First-principles data

reaction Si2Cl6* → SiCl2SiCl3* + Cl* on Ni-terminated δ-Ni2Si(100) (axes b < a < c) precovered with 3.8 Cl per nm², lateral cell area: 1.05 nm² | RPBE//rev-vdW-DF2 (remark: the layer rearranges into a higher form than its reference, and a lower one may exist; DFT didn't follow the whole path; the clean surface's value is doubtful) | transition-state energy relative to that on the clean surface, both referenced to the gas phase: 0.63 eV
Si(100)-(2×1), with one OH and one H on each dimer, and every OH on the same side of the row, band of the C-C stretch of CH3 bonded to C (mixed with the N-C stretch of CH2 bonded to C and N; the lower in wavenumber of 2 such; one mode per cell) at the reacting site after the step O-H* + Hf(NEtMe)4 → O-Hf(NEtMe)3* + HNEtMe, 1.2 nm² cell | r2SCAN+rVV10 (remark: not checked against measurements; the product may have lower forms) | surface-normal component of the infrared intensity per cell: 10 km/mol
gas-phase dissociative ionization e⁻ + Hf(NMe2)(OH)2 → Hf(OH)2 + NMe2⁺ (rearranged) + 2 e⁻ | CCSD(T)//ωB97X-D3(BJ) (remark: not checked against measurements) | 0 K thermochemical limit for the reaction: 9.43 eV
bixbyite indium(III) oxide, N_O | DD-RSH-CAM (remark: an unsure finite-size correction; the host's gap may be too wide; this method missed its lab check) | charge-state transition level (5+/3+) referenced to the VBM: 1.54 eV | charge-state transition level (5+/3+) under the CBM: 2.13 eV
SiH3–H bond-breaking step SiH4* → SiH3* + H* on Si-terminated CoSi2(111) with 0.7 iPr-dad nm⁻² preadsorbed, 1.49 nm² cell, iPr-dad: 1,4-diisopropyl-1,4-diazabutadiene | rev-vdW-DF2 (remark: this method missed its lab check on clean surfaces' barriers; DFT didn't follow the whole path) | activation energy from the adsorbed reactant: 0.42 eV | ETS − E(separately adsorbed products): 1.47 eV | ETS relative to the gas-phase reactant: 0.15 eV
HZO (HfZrO4) in Pc, monoclinic, Al_Hf, spin-polarized, total moment 2 μB at charge state +1 and 1 μB at charge state 0 | DFT-HSE06 (remark: the same atoms are lower as another defect; the host also self-traps holes; such energies were too low in their lab check) | vertical hole photoionization energy of the defect in charge state +1: 2.06 eV
substitutional yttrium (Y_Al) near the interface in an amorphous Al2O3-on-InGa3Zn2O8 stack, both layers amorphous, 0.2 Å from interface 1 in a-InGa3Zn2O8, coordinated by 5 O | TASK (remark: one site in one model; shallow levels aren't counted) | stable charge q between the valence and conduction band edges of a-InGa3Zn2O8: 0.00 e
a bilayer of WSiGeN4 (N-Ge-N-W-N-Si-N from the bottom) on WSiGeN4 (N-Si-N-W-N-Ge-N from the bottom) in AbBcBbA AcCbCcA stacking, sites lettered from the bottom, anions in capitals | optB86b-vdW (remark: not checked against measurements) | relative energy with respect to AbBcBbA BaAcAaB stacking: 75.29 meV per unit cell | interlayer distance between facing atomic planes: 3.374 Å
oxidative attack of aqueous H2O2, together with HF, on the Ge–Si bond of the SiGe model cluster Ge(OH)3-SiH3, extra explicit H2O: 3, etchant: 1 M and preassociated, oxidation: multistep | LC-ωPBE-D3(BJ)/SMD//B3LYP-D4 (remark: this method missed its lab check) | Gibbs free energy of the product complex relative to the separated reactants at 25 °C: -429.0 kJ/mol
CH3CH2CH3 on Al-terminated NiAl(100) | rev-vdW-DF2 (remark: this method missed its lab check on binding energies) | Gibbs adsorption energy within the harmonic approximation at 200 °C and 10 Pa: 0.77 eV | Gibbs adsorption energy within the harmonic approximation at 300 °C and 10 Pa: 0.98 eV | Gibbs adsorption energy within the harmonic approximation at 400 °C and 10 Pa: 1.18 eV
5-layer MoSe2 in AbA BcB CaC BcB AbA stacking, atomic planes listed from the bottom, A/B/C for anions and a/b/c for cations | r2SCAN+rVV10 | separation of the closest atomic planes of layers 1 and 2 (numbered bottom to top): 3.249 Å | separation of the closest atomic planes of layers 2 and 3 (numbered bottom to top): 3.243 Å | separation of the closest atomic planes of layers 3 and 4 (numbered bottom to top): 3.243 Å | separation of the closest atomic planes of layers 4 and 5 (numbered bottom to top): 3.249 Å
sapphire (aluminum oxide), Sn_Al, spin-polarized, total moment 1 μB at charge state 0 and 0 μB at charge state -1 | DD-r2SCAN (remark: one charge is never the lowest (negative U)) | generalized coordinate change ΔQ, charge states 0/-1: 2.35 amu^½ Å | maximum atomic displacement between charge states 0 and -1: 0.17 Å
rutile stannic oxide, In_Sn, charge +1, spin 1, about C2v symmetry, nucleus: Sn with 6 O at 2.05 to 2.08 Å, 4.79 Å from the atom with the most spin, mean of 4 alike | DFT-HSE06 | spin-up minus spin-down electron count in the atom's Voronoi cell: 0.000 electrons | integrated d spin density inside the atomic PAW sphere: 0.001 electrons
Zn2SnO4 (P4122) doped to 3.1×10²¹ cm⁻³ with Ge on the Zn sublattice (12.5% of sites), neutral dopant in a periodic supercell, site coordinated by 4 O, undoped r2SCAN lattice parameters, site symmetry 2, without SOC | DFT-r2SCAN (remark: not checked against measurements; another form is close in energy, and other methods may prefer it) | theoretical average in-gap impurity band energy relative to the VBM: 1.90 eV | theoretical E_min − E_VBM for the impurity band in the gap: 0.81 eV | theoretical upper limit of the impurity-induced band of gap states above the valence band maximum (VBM): 2.42 eV | proportion of in-gap impurity band states occupied by electrons: 100 % | Ge character of the in-gap impurity band: 30 % | weight of the in-gap impurity band on the neighbors of Ge: 49 %
fluorinated anatase TiO2(101), with 5.2 terminal F and 5.2 bridging F per nm², after adsorbing 1.7 HF per nm², removal of one surface atom as H2O(g), 1.16 nm² cell | r2SCAN+rVV10 (remark: not checked against measurements; a rebuilt layer, which a real surface needn't reach; an upper bound) | E_removal (easiest site found, any ligands from the surface): 0.90 eV
amorphous In-Ga-O with In:Ga = 1:2, O atom (of a hydroxyl; neighbours Ga at 1.94 Å (which has 4 O), Ga at 2.04 Å (6 O), In at 2.46 Å (3 O); H at 0.982 Å; 0.98 Å from the defect) at interstitial H (charge -1; as a hydroxyl; nearest metals Ga at 2.5 Å, Ga at 2.6 Å, In at 2.9 Å, In at 3.1 Å and Ga at 3.3 Å) | DFT-r2SCAN (remark: such values missed their lab check; a learned potential made the glass; it may ionize in a larger cell; metals trap two of the electrons, and in HSE06 such forms are almost never as stable as charge +1; the sign means little, as η is near 1) | C_Q (e²qQ/h) of ¹⁷O: -5.17 MHz | EFG asymmetry parameter η: 0.91
zinc-blende GaSb in F-43m, Si on Sb's site, in its lowest form at each charge | DD-r2SCAN (remark: not checked against measurements) | relaxation volume of the defect with charge -1, electron chemical potential at the VBM: -16.4 Å³ | defect relaxation volume in charge state -1 at EF = E_CBM: -39.7 Å³ | dΔE_f/dε for (001) in-plane biaxial strain (positive in tension), q = -1, εF = 0 at the VBM: 65 meV/% | dE_f/dε (uniaxial stress ∥ [110], tensile ε > 0, q = -1, EF = E_VBM): 32 meV/%
Cr-doped rocksalt GaN with 4.17% of the cation sites substituted, relaxed lattice parameters and positions (zero stress), one Ga46Cr2N48 SQS, no configurational averaging | r2SCAN+rVV10 (remark: this method missed its lab check) | energy above the wurtzite phase: 782.1 meV per formula unit
earliest intermediate in the cleavage of the Si-O bond joining Si(OSiH3)2(OH) to OH (a SiO2 cluster model) by aqueous H3PO4 with H3O⁺, 3 further explicit waters, etchant at 1 mol/L, its parts already together, associative path; at this point: adduct | ωB97M-V/SMD//B3LYP-D4 | Wiberg bond order between the central Si and the leaving O: 0.69 | net atomic charge of the silicon centre from intrinsic atomic orbitals: 1.89 e | leaving O atom charge (IAO): -0.85 e
C in Fd-3m, Mg on C's site next to a vacancy of C, charge -3, spin 1/2, about Ci symmetry, nucleus: C with 4 C at 1.53 to 1.55 Å, 2.43 Å from the atom with the most spin, mean of 2 alike | r2SCAN on HSE06 geometries | spin-up minus spin-down electron count in the atom's Voronoi cell: 0.013 electrons
amorphous La2Si2O7 with one added Ag atom, EF halfway between the valence and conduction band edges | PBEsol on r2SCAN geometries (remark: not checked against measurements; a learned potential made the glass) | q of the most stable charge state: 1 e
ditantalum silicide (Ta2Si) in I4/mcm, tetragonal, added Ta atom, Si-site kick-out, with the displaced Si kept in the cell | RPBE + defect scattering theory (remark: not checked against measurements; less reliable, as a host atom has left its site; spin-orbit coupling would change it) | direction-averaged residual resistivity per atomic percent in the dilute limit: 79.8 μΩ cm per at.%
H/4H-SiC(0001) at a coverage of one H on every surface Si site, etch step (*C)3Si• + FNO(g) → (*C)3SiF + NO(g) (the dangling bond taking F from FNO), 0.98 nm² slab model | HSE06-D3(BJ)//r2SCAN+rVV10 with a ωB97M-V cluster correction (remark: not checked against measurements; on the hexagonally stacked one of this polytype's two terraces) | ΔE_rxn with reactants and products at infinite separation: -4.18 eV | E_des of the gaseous product: 0.11 eV
Al(C2H5)2 on θ-CuAl2(101), Al/Cu termination | RPBE//rev-vdW-DF2 (remark: the same calculation in rev-vdW-DF2 missed its lab check) | formation energy relative to Al(s), CH4(g) and H2(g): 3.03 eV
bare (0001)-oriented slab of hexagonal La2O3, F atom (in F4S; bonded to S; F-S 1.63 Å) of reacted SF6 (split into F4S (on La) and 2 × F (on La)), θ = 0.83 nm⁻² | r2SCAN on r2SCAN+rVV10 geometries (remark: other products may be lower) | Bader charge on F in the ground state: -0.66 e
antimony segregated at the Cu(111)∥Ru(0001) coincidence interface, area per solute 0.72 nm², surface cell ratio 13:12, relative rotation 16.1°, residual Ru strain -2.7% / -2.7% | RPBE (remark: not checked against measurements; an idealized interface, with no sites tried inside the Ru) | E_seg at the most favorable segregation site, relative to a substitutional site in bulk Cu (negative if bound): -0.54 eV
clean TiN(100), one impact of a neutral 15 eV Ar atom, normally incident, offset 0.1 Å from the centre of the widest interatomic gap at the top, straight-line path 1.40 Å from an outermost N and 1.58 Å from a second outermost N, Ts = 0 K | r2SCAN molecular dynamics (remark: not checked against measurements; one trajectory, not a mean) | number of target bonds broken and not re-formed: 0.00
amorphous SnO2 with one added Ni atom, EF halfway between the valence and conduction band edges | r2SCAN+rVV10 on r2SCAN geometries (remark: not checked against measurements; a learned potential made the glass; charge or spin leaves the guest in some cells) | q of the most stable charge state: 2 e
purple gold (AuAl2) in Fm-3m, cubic, vanadium incorporated on the Al sublattice | DFT-r2SCAN (remark: not checked against measurements) | V impurity formation energy, referenced to bulk V and bulk Al: 1.36 eV
Cd–S bond cleavage in Cd(OH)(H2O)2-SH (a cluster model of CdS) by OH⁻ in aqueous solution, hydrolysis in 1 M etchant with 3 extra explicit solvent waters | ωB97M-V/SMD//B3LYP-D4 (remark: this method missed its lab check; includes the metal's uptake of water; the metal may hold too few waters) | Gibbs free energy of the reactant complex relative to the separated reactants at 25 °C: -16.5 kJ/mol | G(TS) − G(separated reactants) at 25 °C for forming Cd-O and breaking Cd-S: 44.3 kJ/mol | Gibbs free energy of the product complex relative to the separated reactants at 25 °C: 38.2 kJ/mol
Ti2AlN in P6_3/mmc, hexagonal, Mn+1AXn (MAX) phase, pulled along [2-1-10], remaining stress components fully relaxed | RPBE (remark: not checked against measurements; in r2SCAN an instability sets in before the peak) | nominal tensile strain at the stress maximum: 25 %
reaction Ru(acac)3* + O* → Ru(CH3C(O)CHC(CH2)O)(acac)2* + OH* on Ru(0001) precovered with 5.0 O per nm², 1.59 nm² cell, acac: acetylacetonate | RPBE//rev-vdW-DF2 | Ea relative to separately adsorbed reactants: 1.12 eV